rVV10 run on C5H4N2O2 (space group P21/m), at 1 GPa (remark: doubtful) finished: m_e* = 2.87 m0
AM05+U run on Cd5ZnS3Te3 (space group Cm) finished: m_e* = 0.09 m0
r2SCAN run on InGa4N5 (space group Cm), at 1.5 GPa finished: m_e* = 0.14 m0
r2SCAN run on BiSb3SeTe5, sheet, +2% uniaxial strain in its plane, at right angles to a shortest lattice vector finished: m_e* = 0.12 m0
r2SCAN+rVV10 run on C18H10Cl2 (space group P-1), at 6 GPa (remark: doubtful) finished: m_e* = 3.69 m0
rMS-RPBEl run on Ba2PdSe (space group R-3m) finished: m_e* = 0.32 m0
SCAN run on Hf2GeSiO8 (space group I-4), +1.5% biaxial strain parallel to (001) finished: m_e* = 1.43 m0
HISS run on CI2Se4 (space group Pna21), at 2 GPa finished: m_e* = 0.39 m0
r2SCAN+D3(BJ) run on C12H8O2S (space group C2/c), at 1 GPa finished: m_e* = 3.15 m0
rVV10 run on C16H4Cl4N4 (space group P-1), at 1.5 GPa finished: m_e* = 1.84 m0
rVV10 run on C2H6IN (space group Pbca) finished: m_e* = 2.62 m0
HSE06 run on LiLuRhSb (space group F-43m) finished: m_e* = 0.29 m0